[r2SCAN ΔSCF] diamond-cubic Ge, complex of substitutional Sb and substitutional B, at the measured lattice, charge 0, atom: Sb with 1 B at 2.33 Å and 3 Ge at 2.65 Å, part of the defect (remark: such values missed their lab check, which had only other elements; one k-point can split like atoms by about 0.3 eV): Sb 3d BE shift referenced to the antimony-on-germanium defect with charge +1 = -0.24 eV, initial-state term of ΔEB(Sb 3d) (reference: Sb on the Ge site, defect charge +1) = -0.26 eV, core-hole screening contribution to the Sb 3d binding-energy shift with respect to substitutional Sb_Ge with charge +1 = 0.02 eV